Calculated properties

When the point defect Fᵢ⁰ in S1 Se5 Sn2 Ta1 [#8] (27-site supercell) is calculated with N12, the density of states within about 0.4 eV of the Fermi level is 0.258 states/eV per atom.
We ran MS0 on the (110) surface of W5Mo [P4/mmm] (8.9 Å film) (remark: doubtful) and found that its density of states within about 0.2 eV of the Fermi level is 0.795 states/eV per atom.
We ran r2SCAN+D3(BJ) on the point defect Se_S⁰ (site 2 of 6) in Mo3 S6 Se2 V1 [#6] (24-atom cell, chemical potentials of the pure elements) and found that its formation energy is 0.51 eV.
When a (0 0 1)-oriented surface of ordered Hf₀.₅Zr₀.₅Ga [#119] (10.1 Å thick) is calculated with r2SCAN meta-GGA, the work function is 3.07 eV.
When a neutral Cu interstitial in Sc5SbBi4 [Immm] (30-atom cell, from the pure elements) is calculated with DFT (PBEsol), the formation energy is 0.33 eV.
When ordered ZnSn₀.₇₅Si₀.₂₅P₂ [#5] is calculated with PET-OMAD-S (machine-learned potential), the bulk modulus is 74 GPa.
We ran HISS on the point defect Si_S in 1T-niobium disulfide [#164] (1 of 18 replaced) and found that its density of states within about 0.4 eV of the Fermi level is 0.379 states/eV per atom.
We ran DFT (PBEsol) on the point defect Rh_Sn⁰ in Rh4 Sc5 Sn1 [#123] (40-atom cell, chemical potentials of the pure elements) (remark: doubtful) and found that its formation energy is -0.05 eV.
When a (1 1 0)-oriented surface of Ag1 Pd2 Sn1 [#225] (4.5 Å thick) is calculated with DFT-LDA (remark: doubtful: it includes the strain energy of another functional's geometry), the surface energy is 1.25 J/m².
We ran HSE06 hybrid DFT on ordered AlAs₀.₅Sb₀.₅ [#156] and found that its computed smallest direct gap is 1.160 eV.
We ran HSE03 on the point defect v_Ca⁰ in Al2 Ca1 Zn4 [#139] (28-site supercell) and found that its density of states within about 0.4 eV of the Fermi level is 0.298 states/eV per atom.
When a neutral Rb vacancy in Rb2OsF6 [P-3m1] (27-atom cell, from the pure elements) is calculated with DFT (PBEsol), the formation energy is 2.94 eV.